DFT results

Task: estimate the DD-RSH-CAM result for Pt on Zn's site in MgZnSe2 (space group P-4m2) (an ordered alloy).
Answer: closest platinum–selenium distance, charge state +2 2.41 Å, off-center displacement of Pt (charge state +2) 0.03 Å, closest platinum–selenium distance, charge state +1 2.47 Å, off-center displacement of Pt (charge state +1) 0.01 Å, closest platinum–selenium distance, charge state 0 2.48 Å and off-center displacement of Pt (charge state 0) 0.32 Å